Simulation summary

Ni3VTe2Se2 (Cmm2) | DFT-r2SCAN | electric field gradient Vzz at Se: -10.9 ×10²¹ V/m² | quadrupole asymmetry parameter for selenium: 0.00
GdCu(SeO3)2Cl (P-1) | r²SCAN+U | NN Se–O separation: 1.69 Å | NN Cu–O separation: 1.92 Å | NN Cu–Cl separation: 2.31 Å | NN Gd–O separation: 2.32 Å
ScTe (scandium monotelluride) (P-6m2) | r²SCAN+rVV10 | free-carrier plasma frequency: 2.28 eV | √⟨v_F²⟩: 3.98 ×10⁵ m/s | ρ0 × λ: 38.8 ×10⁻¹⁶ Ω m² | min. plasma freq.: 2.21 eV | Drude plasma energy (maximum over directions): 2.44 eV | resistivity × MFP along the best axis: 34.2 ×10⁻¹⁶ Ω m²
SrWO4 (strontium tungsten oxide) (Cmc2_1) | r²SCAN shifted to the HSE06 gap | threshold energy for direct absorption of 1 per micrometer: 4.21 eV | calculated absorption threshold measured from the band-gap energy: 0.46 eV | threshold energy for direct absorption of 10 per micrometer: 4.64 eV | α_dir(589 nm): 0.00 per μm | limiting efficiency of a 0.5-micrometre-thick solar cell based on the direct absorption spectrum: 0.0 %